Computed values

We ran HSE06 on r2SCAN geometries on an O atom (bonded to 2 In and 1 Zn; to 3 In and 1 Zn without the defect; 2.68 Å from the defect) at interstitial H (charge -1; as H on metal; nearest metals In at 1.8 Å, In at 1.9 Å, Zn at 2.8 Å, Zn at 3.0 Å and Zn at 3.3 Å) in low-density a-InGaZnO4 (ρ = 5.24 g/cm³) (remark: such values missed their lab check; a learned potential made the glass; usually not the lowest form at this charge; includes a lasting rearrangement of the glass) and found that its electric quadrupole coupling constant C_Q of the O-17 nucleus is 3.10 MHz.